Calculated properties

K₆PuO₆ (space group R3̄) by r²SCAN -> net moment 0.15 μB/atom
ScBeB₁₄ (space group Imma) by r²SCAN -> net moment 0.00 μB/atom
SrCa₂InN (space group P4/mmm) by r2SCAN+rVV10 -> net moment 0.00 μB/atom
Sr2LaY (space group P4mm) by r²SCAN -> net moment 0.15 μB/atom
BaCoGe (space group C2/m) by r²SCAN -> net moment 0.00 μB/atom
Zn3Mn3O8 (space group C2/m) by r2SCAN+U -> net moment 0.79 μB/atom
LaCo4Ga (space group P6/mmm) by r²SCAN -> net moment 0.00 μB/atom
PuVF₆ (space group C2/m) by r2SCAN+U -> net moment 0.88 μB/atom
Ti₃Ni₂Ir (space group Cmmm) by r²SCAN -> net moment 0.00 μB/atom
Fe₂NiB (space group I4̄) by r²SCAN -> net moment 1.38 μB/atom
YCoRh₂C (space group P4/mmm) by r²SCAN -> net moment 0.00 μB/atom
RaCaGdBiO6 (space group C2/c) by r²SCAN -> net moment 0.00 μB/atom
RbFe₂Br₆ (space group C2) by r2SCAN+U+rVV10 -> net moment 0.00 μB/atom
YFeCo (space group P6̄m2) by r²SCAN -> net moment 0.00 μB/atom
Ni₂RhPt₅ (space group Pbam) by r²SCAN -> net moment 0.43 μB/atom
La₂Ru₃Ir (space group R3̄m) by r²SCAN -> net moment 0.00 μB/atom